Relaxed structures from a DFT study of SiCl4 adsorbed on Ni/Si-terminated NiSi(111) precovered with 1.9 (Cp) per nm²

They can include metastable forms and reference structures, such as a clean host or a free molecule. Learned potentials proposed many of the starting structures, and made any amorphous part.

A slab (C15Cl4H15Ni56Si65), relaxed in rev-vdW-DF2 with the first 68 atoms held:
155
Lattice="12.7812 0 0 -2.3901 12.0786 0 0 0 27.5" pbc="T T F"
Si 12.391 1.375 6
Si 5.402 4.395 6
Si 11.195 7.415 6
Si 4.207 10.434 6
Ni 7.761 0.351 6.214
Ni 0.773 3.371 6.214
Ni 6.566 6.391 6.214
Ni -0.422 9.41 6.214
Si 2.795 2.331 6.349
Si 8.588 5.351 6.349
Si 1.6 8.37 6.349
Si 7.393 11.39 6.349
Si 8.068 2.721 6.425
Si 1.08 5.741 6.425
Si 6.873 8.76 6.425
Si -0.115 11.78 6.425
Ni 10.09 1.681 6.56
Ni 3.102 4.701 6.56
Ni 8.895 7.721 6.56
Ni 1.907 10.74 6.56
Si 5.46 0.657 6.774
Si 11.253 3.677 6.774
Si 4.265 6.697 6.774
Si 10.058 9.716 6.774
Ni 4.741 2.824 7.511
Ni 10.534 5.844 7.511
Ni 3.546 8.863 7.511
Ni 9.339 11.883 7.511
Ni 1.213 1.257 7.78
Ni 7.007 4.277 7.78
Ni 0.018 7.296 7.78
Ni 5.811 10.316 7.78
Si 7.483 0.404 8.517
Si 0.494 3.424 8.517
Si 6.288 6.443 8.517
Si -0.701 9.463 8.517
Ni 8.646 2.4 8.731
Ni 1.658 5.42 8.731
Ni 7.451 8.439 8.731
Ni 0.463 11.459 8.731
Si 10.668 1.36 8.866
Si 3.16 1.75 8.942
Si 3.68 4.379 8.866
Si 8.953 4.77 8.942
Si 9.473 7.399 8.866
Si 1.965 7.789 8.942
Si 2.485 10.419 8.866
Si 7.758 10.809 8.942
Ni 5.182 0.71 9.077
Ni 10.975 3.73 9.077
Ni 3.987 6.749 9.077
Ni 9.78 9.769 9.077
Si 6.345 2.706 9.291
Si -0.643 5.725 9.291
Si 5.15 8.745 9.291
Si -1.838 11.765 9.291
Ni -0.167 1.853 10.028
Ni 5.627 4.873 10.028
Ni -1.362 7.892 10.028
Ni 4.432 10.912 10.028
Ni 9.087 0.286 10.296
Ni 2.099 3.305 10.296
Ni 7.892 6.325 10.296
Ni 0.903 9.345 10.296
Si 8.368 2.453 11.033
Si 1.38 5.472 11.033
Si 7.173 8.492 11.033
Si 0.185 11.512 11.033
Ni 9.531 4.449 11.231
Ni 3.729 1.447 11.252
Ni 2.555 7.492 11.269
Ni 8.329 10.511 11.266
Si 5.743 0.398 11.393
Si 11.049 0.764 11.41
Si 11.549 3.407 11.378
Si 4.577 6.408 11.403
Si 10.315 9.413 11.424
Si 2.842 9.861 11.411
Si 4.062 3.784 11.493
Si 9.838 6.79 11.484
Ni 4.854 8.769 11.548
Ni 6.091 2.741 11.601
Ni -0.902 5.745 11.569
Ni -2.103 11.77 11.565
Si 0.274 7.749 11.726
Si 1.459 1.723 11.817
Si 7.242 4.757 11.771
Si 6.059 10.757 11.848
Ni 6.512 6.93 12.54
Ni 7.652 0.868 12.614
Ni 0.664 3.91 12.618
Ni -0.557 9.935 12.593
Ni 9.932 2.308 12.762
Ni 2.979 5.395 12.803
Ni 1.721 11.39 12.805
Ni 8.749 8.331 12.858
Ni 11.594 0.368 13.608
Si 3.444 1.412 13.641
Si 9.212 4.327 13.639
Ni 3.28 9.448 13.6
Ni 4.646 3.45 13.732
Ni 10.429 6.369 13.703
Si 2.155 7.403 13.655
Si 8.024 10.409 13.662
Si 11.812 2.724 13.931
Ni -0.132 7.695 13.871
Si 5.246 8.372 13.891
Si 3.645 11.762 13.923
Ni 1.11 1.736 14.038
Ni 6.884 4.743 13.955
Si 4.917 5.856 14.013
Si -1.398 11.587 13.979
Si 6.838 2.521 14.096
Si -0.196 5.495 14.088
Si 10.635 8.708 14.059
Ni 5.678 10.635 14.091
Si 9.382 0.623 14.181
Si 2.409 3.731 14.204
Si 8.208 6.55 14.211
Si 1.08 9.697 14.241
C 6.223 0.31 15.74
C -1.101 10.756 15.716
C 7.184 1.532 15.762
C 12.019 3.341 15.755
C 0.185 4.577 15.779
C 10.749 9.521 15.837
C 8.619 0.927 15.914
C 1.63 4.003 15.937
C 0.33 10.188 15.973
C 0.107 2.181 16.166
H 9.744 9.766 16.216
C 4.671 11.221 16.198
H 5.279 0.462 16.283
C 1.426 2.545 16.265
H 11.087 3.466 16.325
C 5.996 11.561 16.288
H 12.48 1.208 16.442
H 4.248 10.261 16.496
H 0.992 10.916 16.472
H -1.339 11.49 16.509
H 9.26 1.485 16.613
H 2.227 1.902 16.634
H 6.966 2.198 16.615
H 2.258 4.556 16.65
H -0.051 5.252 16.619
C -1.239 8.573 16.688
H 6.781 10.912 16.678
C 0.054 8.944 16.77
H 11.119 7.659 17.11
Cl 3.478 7.357 17.332
Cl 6.765 7.889 17.341
H 0.834 8.382 17.287
Cl 5.561 4.821 17.873
Si 5.253 6.807 18.179
Cl 5.186 7.192 20.179

A slab (C15Cl4H15Ni56Si65), relaxed in rev-vdW-DF2 with the first 68 atoms held:
155
Lattice="12.7812 0 0 -2.3901 12.0786 0 0 0 27.5" pbc="T T F"
Si 12.391 1.375 6
Si 5.402 4.395 6
Si 11.195 7.415 6
Si 4.207 10.434 6
Ni 7.761 0.351 6.214
Ni 0.773 3.371 6.214
Ni 6.566 6.391 6.214
Ni -0.422 9.41 6.214
Si 2.795 2.331 6.349
Si 8.588 5.351 6.349
Si 1.6 8.37 6.349
Si 7.393 11.39 6.349
Si 8.068 2.721 6.425
Si 1.08 5.741 6.425
Si 6.873 8.76 6.425
Si -0.115 11.78 6.425
Ni 10.09 1.681 6.56
Ni 3.102 4.701 6.56
Ni 8.895 7.721 6.56
Ni 1.907 10.74 6.56
Si 5.46 0.657 6.774
Si 11.253 3.677 6.774
Si 4.265 6.697 6.774
Si 10.058 9.716 6.774
Ni 4.741 2.824 7.511
Ni 10.534 5.844 7.511
Ni 3.546 8.863 7.511
Ni 9.339 11.883 7.511
Ni 1.213 1.257 7.78
Ni 7.007 4.277 7.78
Ni 0.018 7.296 7.78
Ni 5.811 10.316 7.78
Si 7.483 0.404 8.517
Si 0.494 3.424 8.517
Si 6.288 6.443 8.517
Si -0.701 9.463 8.517
Ni 8.646 2.4 8.731
Ni 1.658 5.42 8.731
Ni 7.451 8.439 8.731
Ni 0.463 11.459 8.731
Si 10.668 1.36 8.866
Si 3.16 1.75 8.942
Si 3.68 4.379 8.866
Si 8.953 4.77 8.942
Si 9.473 7.399 8.866
Si 1.965 7.789 8.942
Si 2.485 10.419 8.866
Si 7.758 10.809 8.942
Ni 5.182 0.71 9.077
Ni 10.975 3.73 9.077
Ni 3.987 6.749 9.077
Ni 9.78 9.769 9.077
Si 6.345 2.706 9.291
Si -0.643 5.725 9.291
Si 5.15 8.745 9.291
Si -1.838 11.765 9.291
Ni -0.167 1.853 10.028
Ni 5.627 4.873 10.028
Ni -1.362 7.892 10.028
Ni 4.432 10.912 10.028
Ni 9.087 0.286 10.296
Ni 2.099 3.305 10.296
Ni 7.892 6.325 10.296
Ni 0.903 9.345 10.296
Si 8.368 2.453 11.033
Si 1.38 5.472 11.033
Si 7.173 8.492 11.033
Si 0.185 11.512 11.033
Ni 3.732 1.451 11.248
Ni 9.533 4.448 11.239
Ni 2.531 7.49 11.272
Ni 8.344 10.516 11.257
Si 5.757 0.406 11.393
Si 11.051 0.758 11.431
Si 11.537 3.388 11.392
Si 4.567 6.413 11.4
Si 9.849 6.788 11.444
Si 10.334 9.431 11.389
Si 2.844 9.864 11.41
Si 4.06 3.79 11.488
Ni 6.089 2.743 11.604
Ni -0.904 5.729 11.56
Ni 4.859 8.774 11.56
Ni -2.097 11.779 11.569
Si 1.466 1.72 11.823
Si 7.244 4.756 11.765
Si 0.242 7.761 11.821
Si 6.073 10.755 11.767
Ni 6.498 6.929 12.537
Ni 7.659 0.861 12.608
Ni 0.666 3.903 12.613
Ni -0.549 9.948 12.616
Ni 9.922 2.27 12.793
Ni 2.974 5.405 12.8
Ni 8.742 8.318 12.808
Ni 1.764 11.445 12.782
Ni 11.592 0.34 13.641
Si 3.457 1.428 13.643
Si 9.21 4.308 13.641
Si 2.187 7.432 13.647
Ni 3.308 9.473 13.608
Ni 4.64 3.473 13.723
Ni 10.438 6.368 13.653
Si 8.023 10.386 13.662
Si 11.819 2.698 13.929
Ni 6.877 4.757 13.946
Si 5.221 8.343 13.932
Si 10.618 8.753 13.932
Ni 5.682 10.587 13.932
Si 6.844 2.54 14.044
Si 4.908 5.858 14.042
Si 3.684 11.751 13.992
Ni 1.119 1.713 14.051
Si -0.174 5.51 14.056
Si 8.217 6.543 14.145
Ni -0.098 7.749 14.07
Si -1.409 11.559 14.057
Si 9.343 0.558 14.221
Si 2.406 3.729 14.195
Si 1.149 9.803 14.199
C 7.161 1.627 15.735
C 12.02 3.344 15.742
C 10.804 9.378 15.749
C 6.206 0.403 15.797
C 0.178 4.586 15.757
C -1.06 10.634 15.767
C 1.625 4.02 15.924
C 0.395 10.086 15.935
C 8.585 1.022 15.95
H 5.217 0.638 16.221
C 0.111 2.195 16.179
C -1.094 8.241 16.194
C 1.427 2.568 16.278
H 11.084 3.471 16.307
C 0.217 8.632 16.295
H 9.859 9.491 16.299
H 12.49 1.223 16.467
H 9.256 1.698 16.505
H 11.296 7.266 16.489
C 4.611 11.446 16.54
H 6.937 2.338 16.552
H 2.254 4.588 16.626
H -0.064 5.256 16.602
H 1.015 10.665 16.637
H -1.312 11.3 16.611
C 5.914 11.791 16.633
H 2.232 1.934 16.655
H 1.03 8.009 16.673
H 4.185 10.503 16.889
Cl 7.147 8.175 17.067
H 6.696 11.175 17.081
Cl 9.081 5.518 17.683
Si 8.16 7.141 18.503
Cl 9.574 8.359 19.328
Cl 6.859 6.525 19.943

A slab (C15Cl4H15Ni56Si65), relaxed in rev-vdW-DF2 with the first 68 atoms held:
155
Lattice="12.7812 0 0 -2.3901 12.0786 0 0 0 27.5" pbc="T T F"
Si 12.391 1.375 6
Si 5.402 4.395 6
Si 11.195 7.415 6
Si 4.207 10.434 6
Ni 7.761 0.351 6.214
Ni 0.773 3.371 6.214
Ni 6.566 6.391 6.214
Ni -0.422 9.41 6.214
Si 2.795 2.331 6.349
Si 8.588 5.351 6.349
Si 1.6 8.37 6.349
Si 7.393 11.39 6.349
Si 8.068 2.721 6.425
Si 1.08 5.741 6.425
Si 6.873 8.76 6.425
Si -0.115 11.78 6.425
Ni 10.09 1.681 6.56
Ni 3.102 4.701 6.56
Ni 8.895 7.721 6.56
Ni 1.907 10.74 6.56
Si 5.46 0.657 6.774
Si 11.253 3.677 6.774
Si 4.265 6.697 6.774
Si 10.058 9.716 6.774
Ni 4.741 2.824 7.511
Ni 10.534 5.844 7.511
Ni 3.546 8.863 7.511
Ni 9.339 11.883 7.511
Ni 1.213 1.257 7.78
Ni 7.007 4.277 7.78
Ni 0.018 7.296 7.78
Ni 5.811 10.316 7.78
Si 7.483 0.404 8.517
Si 0.494 3.424 8.517
Si 6.288 6.443 8.517
Si -0.701 9.463 8.517
Ni 8.646 2.4 8.731
Ni 1.658 5.42 8.731
Ni 7.451 8.439 8.731
Ni 0.463 11.459 8.731
Si 10.668 1.36 8.866
Si 3.16 1.75 8.942
Si 3.68 4.379 8.866
Si 8.953 4.77 8.942
Si 9.473 7.399 8.866
Si 1.965 7.789 8.942
Si 2.485 10.419 8.866
Si 7.758 10.809 8.942
Ni 5.182 0.71 9.077
Ni 10.975 3.73 9.077
Ni 3.987 6.749 9.077
Ni 9.78 9.769 9.077
Si 6.345 2.706 9.291
Si -0.643 5.725 9.291
Si 5.15 8.745 9.291
Si -1.838 11.765 9.291
Ni -0.167 1.853 10.028
Ni 5.627 4.873 10.028
Ni -1.362 7.892 10.028
Ni 4.432 10.912 10.028
Ni 9.087 0.286 10.296
Ni 2.099 3.305 10.296
Ni 7.892 6.325 10.296
Ni 0.903 9.345 10.296
Si 8.368 2.453 11.033
Si 1.38 5.472 11.033
Si 7.173 8.492 11.033
Si 0.185 11.512 11.033
Ni 9.532 4.451 11.235
Ni 3.731 1.447 11.251
Ni 2.554 7.491 11.27
Ni 8.33 10.512 11.267
Si 5.746 0.399 11.392
Si 11.051 0.762 11.411
Si 11.548 3.405 11.378
Si 4.575 6.407 11.404
Si 10.317 9.416 11.42
Si 2.843 9.861 11.411
Si 4.062 3.784 11.493
Si 9.841 6.792 11.474
Ni 6.091 2.741 11.602
Ni -0.902 5.743 11.567
Ni 4.855 8.768 11.551
Ni -2.102 11.77 11.565
Si 0.272 7.749 11.729
Si 1.461 1.722 11.817
Si 7.242 4.756 11.768
Si 6.06 10.757 11.848
Ni 6.505 6.932 12.54
Ni 7.654 0.868 12.615
Ni 0.664 3.908 12.617
Ni -0.557 9.935 12.595
Ni 9.934 2.303 12.761
Ni 2.979 5.395 12.803
Ni 8.751 8.334 12.849
Ni 1.726 11.394 12.801
Ni 11.597 0.364 13.61
Si 3.447 1.413 13.641
Si 9.213 4.318 13.643
Ni 3.286 9.452 13.601
Ni 4.645 3.452 13.734
Ni 10.431 6.366 13.693
Si 2.161 7.406 13.655
Si 8.028 10.407 13.666
Si 11.815 2.718 13.929
Ni -0.128 7.695 13.877
Si 5.246 8.372 13.903
Si 3.649 11.765 13.926
Ni 1.113 1.731 14.039
Ni 6.88 4.743 13.952
Si 4.912 5.856 14.026
Si -1.399 11.58 13.989
Si 6.838 2.522 14.095
Si -0.199 5.492 14.085
Si 10.635 8.708 14.055
Ni 5.684 10.636 14.092
Si 9.384 0.623 14.184
Si 2.408 3.729 14.203
Si 8.21 6.543 14.169
Si 1.088 9.704 14.232
C 6.227 0.317 15.743
C -1.089 10.743 15.724
C 7.187 1.541 15.762
C 12.021 3.333 15.753
C 0.18 4.573 15.778
C 10.766 9.502 15.84
C 8.622 0.939 15.917
C 1.628 4.005 15.935
C 0.346 10.18 15.965
C 0.113 2.178 16.168
H 9.767 9.735 16.24
C 4.677 11.233 16.21
H 5.282 0.47 16.284
C 1.43 2.548 16.268
H 11.086 3.451 16.322
C 6 11.577 16.302
H 12.49 1.203 16.445
H 4.257 10.272 16.508
H 1.006 10.902 16.475
H -1.327 11.471 16.522
H 9.263 1.504 16.61
H 2.234 1.908 16.637
H 6.965 2.209 16.613
H 2.255 4.565 16.645
H -0.059 5.247 16.618
C -1.205 8.537 16.658
C 0.088 8.913 16.733
H 6.789 10.934 16.695
H 11.163 7.611 17.061
Cl 7.2 7.986 17.208
H 0.883 8.34 17.215
Cl 9.145 5.313 17.701
Cl 5.832 5.01 17.836
Si 7.406 6.233 18.237
Cl 7.461 6.648 20.232

A slab (C15Cl4H15Ni56Si65), relaxed in rev-vdW-DF2 with the first 68 atoms held:
155
Lattice="12.7812 0 0 -2.3901 12.0786 0 0 0 27.5" pbc="T T F"
Si 12.391 1.375 6
Si 5.402 4.395 6
Si 11.195 7.415 6
Si 4.207 10.434 6
Ni 7.761 0.351 6.214
Ni 0.773 3.371 6.214
Ni 6.566 6.391 6.214
Ni -0.422 9.41 6.214
Si 2.795 2.331 6.349
Si 8.588 5.351 6.349
Si 1.6 8.37 6.349
Si 7.393 11.39 6.349
Si 8.068 2.721 6.425
Si 1.08 5.741 6.425
Si 6.873 8.76 6.425
Si -0.115 11.78 6.425
Ni 10.09 1.681 6.56
Ni 3.102 4.701 6.56
Ni 8.895 7.721 6.56
Ni 1.907 10.74 6.56
Si 5.46 0.657 6.774
Si 11.253 3.677 6.774
Si 4.265 6.697 6.774
Si 10.058 9.716 6.774
Ni 4.741 2.824 7.511
Ni 10.534 5.844 7.511
Ni 3.546 8.863 7.511
Ni 9.339 11.883 7.511
Ni 1.213 1.257 7.78
Ni 7.007 4.277 7.78
Ni 0.018 7.296 7.78
Ni 5.811 10.316 7.78
Si 7.483 0.404 8.517
Si 0.494 3.424 8.517
Si 6.288 6.443 8.517
Si -0.701 9.463 8.517
Ni 8.646 2.4 8.731
Ni 1.658 5.42 8.731
Ni 7.451 8.439 8.731
Ni 0.463 11.459 8.731
Si 10.668 1.36 8.866
Si 3.16 1.75 8.942
Si 3.68 4.379 8.866
Si 8.953 4.77 8.942
Si 9.473 7.399 8.866
Si 1.965 7.789 8.942
Si 2.485 10.419 8.866
Si 7.758 10.809 8.942
Ni 5.182 0.71 9.077
Ni 10.975 3.73 9.077
Ni 3.987 6.749 9.077
Ni 9.78 9.769 9.077
Si 6.345 2.706 9.291
Si -0.643 5.725 9.291
Si 5.15 8.745 9.291
Si -1.838 11.765 9.291
Ni -0.167 1.853 10.028
Ni 5.627 4.873 10.028
Ni -1.362 7.892 10.028
Ni 4.432 10.912 10.028
Ni 9.087 0.286 10.296
Ni 2.099 3.305 10.296
Ni 7.892 6.325 10.296
Ni 0.903 9.345 10.296
Si 8.368 2.453 11.033
Si 1.38 5.472 11.033
Si 7.173 8.492 11.033
Si 0.185 11.512 11.033
Ni 3.733 1.454 11.249
Ni 9.533 4.447 11.226
Ni 2.536 7.492 11.274
Ni 8.334 10.514 11.262
Si 5.762 0.416 11.376
Si 11.053 0.76 11.42
Si 11.547 3.4 11.38
Si 4.57 6.413 11.4
Si 10.328 9.431 11.389
Si 2.847 9.863 11.395
Si 4.063 3.79 11.496
Si 9.841 6.786 11.457
Ni 6.094 2.75 11.605
Ni -0.906 5.736 11.561
Ni 4.859 8.769 11.551
Ni -2.096 11.778 11.564
Si 1.465 1.722 11.822
Si 7.247 4.761 11.777
Si 0.246 7.76 11.818
Si 6.062 10.758 11.84
Ni 6.505 6.927 12.538
Ni 7.667 0.871 12.608
Ni 0.669 3.909 12.612
Ni -0.548 9.947 12.612
Ni 9.934 2.306 12.766
Ni 2.98 5.404 12.803
Ni 8.738 8.315 12.822
Ni 1.753 11.435 12.765
Ni 11.618 0.348 13.624
Si 3.455 1.425 13.645
Si 9.218 4.34 13.63
Si 2.192 7.431 13.649
Ni 3.318 9.47 13.582
Ni 4.65 3.464 13.738
Ni 10.43 6.388 13.667
Si 8.031 10.398 13.657
Si 11.822 2.709 13.921
Si 5.267 8.373 13.91
Si 10.619 8.764 13.935
Si 3.667 11.783 13.916
Ni 1.12 1.721 14.049
Ni 6.888 4.753 13.962
Si 4.918 5.864 14.032
Si 6.862 2.532 14.084
Si -0.189 5.516 14.051
Ni -0.097 7.753 14.064
Ni 5.692 10.638 14.081
Si -1.384 11.566 14.053
Si 9.4 0.614 14.179
Si 2.407 3.734 14.2
Si 8.203 6.566 14.231
Si 1.158 9.792 14.189
C 6.237 0.333 15.734
C 7.21 1.545 15.748
C 12.007 3.35 15.736
C 0.164 4.593 15.752
C 10.815 9.395 15.752
C -1.039 10.643 15.764
C 8.637 0.929 15.91
C 1.611 4.029 15.922
C 0.412 10.083 15.928
C 0.099 2.204 16.177
C -1.092 8.253 16.201
C 4.672 11.244 16.209
H 5.287 0.497 16.264
C 1.414 2.577 16.274
H 11.067 3.478 16.293
C 0.222 8.632 16.294
H 9.869 9.513 16.301
C 5.999 11.571 16.299
H 12.479 1.23 16.46
H 11.288 7.283 16.496
H 4.241 10.285 16.501
H 9.28 1.49 16.605
H 2.217 1.942 16.648
H 7.001 2.22 16.592
H 2.232 4.599 16.629
H -0.078 5.263 16.595
H 1.039 10.659 16.623
H -1.281 11.316 16.606
H 1.031 8.002 16.669
H 6.78 10.913 16.683
Cl 4.738 3.371 17.75
Cl 3.456 0.495 18.838
Si 4.761 2.011 19.262
Cl 6.631 1.23 19.459
Cl 4.199 2.898 21.006
